DFT results

r²SCAN+rVV10 run on dimer-reconstructed Si(100)-(2×1) surface with each dimer atom capped by one Cl, etch step (*O)2(*SiCl)SiCl + Cl(g) → (*O)(*SiCl)SiCl2 + *O• (Cl• breaking the Si-O back bond, from the Si side; O inserted in two of its back bonds), surface unit cell of 1.18 nm² (remark: this method missed its lab check on barriers; a lower path may exist; any barrier to the etchant's arrival is left out; its electronic state is in doubt; other bonds change too; semilocal DFT tends to lower or remove radicals' barriers; the saddle covers only a later part of the step) finished: ΔE‡ relative to the initial state = 0.23 eV
RPBE//r²SCAN+rVV10 run on α-SiO2 (cristobalite) (101) functionalized with 4.9 OCH3 groups per nm², etch step (*O)3Si(OCH3) + HF(g) + NH3(g) → (*O)2SiF(OCH3) + *OH + NH3(g) (HF breaking the Si-O back bond, with NH3 as the proton's relay), 1.63 nm² supercell (remark: r2SCAN+rVV10 missed its lab check on barriers) finished: forward barrier from the adsorbed state = 1.53 eV, E_TS (relative to separated reactants) = 1.22 eV, activation energy of the reverse reaction starting from the adsorbed products = 0.00 eV
r²SCAN+rVV10 run on a-Si3N4 (4.3 F nm⁻², 4.3 NH nm⁻²), etch step (*N)2SiF2 + H(g) → (*N)SiF2• + *NH (H• breaking the Si-N back bond, from the N side; once the site has reacted with 1 HF), initial bond lengths of one Si at the site: Si–F 1.58, 1.58 Å and Si–N 1.72, 1.74 Å, 1.74 Å bond cleaved, 1.16 nm² cell (remark: this method missed its lab check on barriers; a lower path may exist; its edge-sharing tetrahedra may be unusually reactive; one patch of a glass that a learned potential made; one site of one small amorphous model; semilocal DFT tends to lower or remove radicals' barriers; the surface is metastable, as it has a lower form) finished: forward barrier from the adsorbed state = 1.28 eV, E_TS (relative to separated reactants) = 1.16 eV, back-reaction barrier = 1.56 eV, overall forward barrier (maximum energy rise between any two states in reaction order) = 1.28 eV
HSE06-D3(BJ)//r²SCAN+rVV10 run on H-covered Ge(001)-2×1, reaction SnCl2(g) + H* → SnHCl2* (insertion in a surface bond) at a surface Sn atom next to Ge, surface cell area 2.56 nm² (remark: not checked against measurements) finished: E_a (relative to the adsorbed state) = 1.25 eV, TS energy vs. separated reactants = 0.26 eV, reverse barrier height E_b,rev = 1.30 eV, max(E_j − E_i) over all states i and later states j of the reaction path = 1.25 eV
r²SCAN+rVV10 run on bare monoclinic ZrO2(-111), reaction TiCl3* → TiCl2* + Cl* (further dissociation; following TiCl4 → TiCl3* + Cl*; the grafted Ti is bonded to two O of the surface), surface cell area 1.33 nm² (remark: not checked against measurements) finished: E_act = 0.07 eV, reverse barrier height E_b,rev = 0.18 eV
ωB97M-V//r²SCAN+rVV10 run on GaN(0001), with three F for every four top Ga atoms, ligand transfer F* + Si(CH3)4 → CH3* + SiF(CH3)3, which hands CH3 to a top Ga atom (originally bonded to 3 N and 3 F), 1.40 nm² cell (remark: r2SCAN+rVV10 missed its lab check on barriers; a higher saddle may lie on the way; the polar slab has an unscreened field) finished: activation energy E_a, referenced to the adsorbed state = 0.45 eV, E_TS relative to the separated reactants = -0.52 eV, activation energy of the reverse reaction, measured from the adsorbed products = 1.16 eV
RPBE//r²SCAN+rVV10 run on Ge(111), with one Br on each top Ge atom, etch step (*Ge)2GeBr2 + HCl(g) → (*Ge)GeBr2Cl + *GeH (HCl breaking the Ge-Ge back bond; once the site has reacted with 1 Br2), 1.25 nm² cell (remark: r2SCAN+rVV10 missed its lab check on barriers; a barrierless path may exist; a higher saddle may lie on the way; an adsorbed atom starts beneath the surface; includes the strain of a crowded layer; other bonds change too; the path was followed in a higher electronic state; the saddle covers only a later part of the step) finished: ΔE‡ relative to the initial state = 1.53 eV, E_TS relative to the separated reactants = -1.14 eV
r²SCAN+rVV10 run on hydroxylated (0001) slab of hexagonal La2O3 bearing 10.0 OH per square nanometer of surface, reaction O-H* + O-Zr(NMe2)3* → (O)2Zr(NMe2)2* + HNMe2 (later ligand exchange; following O-H* + Zr(NMe2)4 → O-Zr(NMe2)3* + HNMe2; the grafted Zr is bonded to one O and two OH of the surface), surface cell area 1.20 nm² (remark: this method missed its lab check on barriers) finished: E_act = 0.27 eV, reverse reaction barrier relative to the adsorbed product state = 0.75 eV, overall energy barrier including desorption (largest rise from any state to a later one) = 0.72 eV
r²SCAN+rVV10 run on bare rutile GeO2(110), etch step *GeF + HF(g) → *GeF-F + H (on 1 O) (HF splitting its H-F bond; once the site has reacted with 1 HF), 1.07 nm² cell (remark: not checked against measurements; a higher saddle may lie on the way; other bonds change too; sensitive to the slab's thickness) finished: forward barrier from the adsorbed state = 1.34 eV, E_TS (relative to separated reactants) = 0.38 eV, back-reaction barrier = 0.26 eV
RPBE//r²SCAN+rVV10 run on Si0.5Ge0.5(100)-(2×1), with one F on each dimer atom, etch step (*Ge)(*Si)GeF2 + HF(g) → (*Ge)GeF3 + *SiH (HF breaking the Ge-Si back bond; once the site has reacted with 1 F2), at the Ge that starts bonded to F at 1.72, F at 1.78, Si at 2.40 and Ge at 2.43 Å, whose 2.40 Å bond breaks, 1.22 nm² cell (remark: r2SCAN+rVV10 missed its lab check on barriers; one random arrangement of the alloy) finished: forward barrier from the adsorbed state = 1.78 eV, E_TS (relative to separated reactants) = 1.76 eV, back-reaction barrier = 1.62 eV
HSE06-D3(BJ)//r²SCAN+rVV10 run on β2(2×4) InAs (001) slab with an otherwise bare surface, reaction AsH3(g) + Cl* → AsH2* + HCl(g) (exchange with a surface group; the molecule's H atom bonds to the surface group's Cl atom, and the rest of the molecule stays on the surface) at a surface In atom at the trench's edge, co-adsorbed H on an adjacent As, slab supercell with 2.96 nm² surface area per side (remark: not checked against measurements; the barrier may be largely the molecule's release from another site) finished: E_a (relative to the adsorbed state) = 1.53 eV, TS energy vs. separated reactants = 0.71 eV, reverse reaction barrier relative to the adsorbed product state = 0.94 eV
HSE06-D3(BJ)//r²SCAN+rVV10 run on otherwise clean GaAs(001)-β2(2×4), reaction AsH3(g) + Cl* → AsH2* + HCl(g) (exchange with a surface group; the molecule's H atom bonds to the surface group's Cl atom, and the rest of the molecule stays on the surface) at a surface Ga atom at the trench's edge, a neighbouring As bears H, 2.55 nm² cell (remark: not checked against measurements) finished: E_a (relative to the adsorbed state) = 1.89 eV, TS energy vs. separated reactants = 0.97 eV, reverse reaction barrier relative to the adsorbed product state = 1.08 eV
r²SCAN+rVV10 run on bixbyite In2O3(111) hydroxylated with 3.4 bridging OH nm⁻², etch step *In + *OH + HF(g) → *In-F + H2O(g) (HF turning OH into H2O), 1.78 nm² supercell (remark: not checked against measurements; no saddle was found; the barrier from the intact adsorbed state is unknown) finished: E_act (measured from the beginning of the reaction pathway) = 0.00 eV
HSE06-D3(BJ)//r²SCAN+rVV10 run on clean GaP(110) surface, etch step *GaBr2 + Br2(g) → *GaBr2-Br + Br (on 1 P), where Br is shared with Ga (Br2 splitting its Br-Br bond; once the site has reacted with 2 Br2), 1.25 nm² supercell (remark: not checked against measurements; a barrierless path may exist; a higher saddle may lie on the way; a lower path may exist; the molecule first splits at other atoms; the saddle covers only a later part of the step) finished: E_act (measured from the beginning of the reaction pathway) = 0.28 eV, E_TS (relative to separated reactants) = -2.86 eV
rev-vdW-DF2//r²SCAN+rVV10 run on Y2O3(111) (bixbyite, Ia-3, fluorinated surface, 3.1 F/nm²), ligand transfer F* + Al(CH3)3 → CH3* + AlF(CH3)2, which hands CH3 to a top Y atom (originally bonded to 3 O and 3 F), surface unit cell of 1.94 nm² (remark: r2SCAN+rVV10 missed its lab check on barriers; a higher saddle may lie on the way; a lower path may exist; the barrier may be largely the molecule's release from another site; the reagent may bind far more strongly at the surface's O; the saddle may be that of another motion) finished: activation energy E_a, referenced to the adsorbed state = 2.00 eV, overall barrier including desorption (largest rise from any state to a later one) = 2.49 eV
r²SCAN+rVV10 run on H-passivated InN(0001), reaction NH3(g) + H* → NH2* + H2(g) (exchange with a surface group; the molecule's H atom bonds to the surface group's H atom, and the rest of the molecule stays on the surface) at a surface In atom, 75% H coverage of the top-layer atoms, lateral cell area 1.30 nm² (remark: not checked against measurements; a higher saddle may lie on the way; the barrier may be largely the molecule's release from another site; the saddle covers only a later part of the step; the saddle may be that of another motion) finished: E_a (relative to the adsorbed state) = 1.38 eV, TS energy vs. separated reactants = -0.25 eV
ωB97M-V//r²SCAN+rVV10 run on clean zincblende ZnS(110), etch step Br2(g) → Br (on 1 S) + Br (on 2 Zn) (Br2 breaking its Br-Br bond), surface unit cell of 1.22 nm² (remark: not checked against measurements; a lower path may exist) finished: activation energy E_a, referenced to the adsorbed state = 0.01 eV, E_TS relative to the separated reactants = -0.43 eV, transition-state energy relative to the final state, E_TS − E_FS = 0.04 eV
rev-vdW-DF2//r²SCAN+rVV10 run on LiF(100), ligand transfer F* + GaCl3 → Cl* + GaFCl2, which hands Cl to a top Li atom (originally bonded to 5 F), 1.18 nm² cell (remark: r2SCAN+rVV10 missed its lab check on barriers; no saddle was found; the product has a lower form) finished: activation energy E_a, referenced to the adsorbed state = 3.21 eV
RPBE//r²SCAN+rVV10 run on hydroxylated monoclinic HfO2(-111), with 2.3 terminal OH and 2.3 bridging OH per nm², reaction O-H* + NbCl5 → O-NbCl4* + HCl (first ligand exchange), 1.31 nm² surface cell (remark: r2SCAN+rVV10 missed its lab check on barriers; other bonds change too; the saddle covers only part of the step) finished: forward barrier from the adsorbed state = 0.77 eV, energy of the transition state with respect to the infinitely separated reactants = -0.25 eV, reverse barrier from an intermediate = 0.23 eV
HSE06-D3(BJ)//r²SCAN+rVV10 run on (11-20) face of alpha-AlF3, ligand transfer F* + SiCl4 → Cl* + SiFCl3, which hands Cl to a top Al atom (originally bonded to 5 F), surface unit cell of 1.39 nm² (remark: r2SCAN+rVV10 missed its lab check on barriers) finished: activation energy E_a, referenced to the adsorbed state = 0.35 eV, E_TS relative to the separated reactants = -0.34 eV, activation energy of the reverse reaction, measured from the adsorbed products = 0.43 eV
r²SCAN on r²SCAN+rVV10 geometries run on MgSiO3 (amorphous), reaction Si-O + H2 → Si-H + H-O of one molecule with one Si-O bond, for the bond with the lowest-energy transition state found (remark: barely checked against measurements; a learned potential made the glass; probably about 0.2 eV too low, to judge by coupled cluster on molecules; the search is unsure in glasses with a metal) finished: activation energy relative to the molecule's lowest-energy state next to the bond = 1.51 eV
rev-vdW-DF2//r²SCAN+rVV10 run on uncovered β-Ga2O3(010), reaction NH3 → NH2* + H* (dissociative adsorption), surface cell area 1.37 nm² (remark: r2SCAN+rVV10 missed its lab check on barriers) finished: E_a (relative to the adsorbed state) = 0.74 eV, TS energy vs. separated reactants = -1.08 eV, reverse barrier height E_b,rev = 1.18 eV
rev-vdW-DF2 on r²SCAN+rVV10 geometries run on Hf2Si2O5N2 (amorphous), reaction Si-O + HBr → Si-Br + H-O of one molecule with one Si-O bond, one representative site, d(Si–O) = 1.67 Å, ∠Si–O–Si = 129°, attacked Si bound to 2 O + 2 N, leaving O to 2 Si (remark: barely checked against measurements; a learned potential made the glass; other bonds change too; probably about 0.2 eV too low, to judge by coupled cluster on molecules; the search is unsure in glasses with a metal; the highest of 2 saddles; includes the molecule's move from another atom, where it may react more easily) finished: activation energy relative to the molecule's lowest-energy state next to the bond = 0.16 eV
r²SCAN+rVV10 run on clean (11-20) surface of 4H-SiC, etch step COF2(g) → CO (on 1 C) + 2 F (each on 1 Si) (COF2 breaking its C-F bond), surface unit cell of 1.07 nm² (remark: not checked against measurements; no saddle was found) finished: ΔE‡ relative to the initial state = 0.00 eV
r²SCAN on r²SCAN+rVV10 geometries run on Si-rich a-SiN:H with 13 at.% H (Si52N56H16 model), reaction Si-H + HBr → Si-Br + H2 of one molecule with one Si-H bond, for one typical 1.48 Å Si–H bond, with the attacked Si bonded to 1 H, 2 N and 1 Si, and the leaving H to 1 Si (remark: barely checked against measurements; the glass is a bond-switching model; other bonds change too; probably about 0.2 eV too low, to judge by coupled cluster on molecules; the highest of 3 saddles; the molecule is no longer intact at the start; a higher saddle may lie on the way) finished: activation energy relative to the molecule's lowest-energy state next to the bond = 1.91 eV